First-principles data

DFT (PBEsol) predicts that BeCd₂ZnTe₄ in #82 has a lowest optical phonon at the zone centre (negative if imaginary) of 43.63 cm⁻¹, a mean electronic relative permittivity of 8.649, a mean lattice thermal conductivity at 300 K of 5.798 W/(m K), a lattice thermal conductivity across the c axis at 300 K of 6.126 W/(m K), a lattice thermal conductivity along the c axis at 300 K of 5.141 W/(m K) and a mean lattice thermal conductivity at 300 K with a single isotope of each element of 5.934 W/(m K).
r2SCAN meta-GGA gives In2Al3As3P2 in R3m (at 1.5 GPa) a lowest optical phonon at the zone centre (negative if imaginary) of 42.62 cm⁻¹, a mean electronic relative permittivity of 8.685 and a long-wavelength refractive index (mean over directions) of 2.947.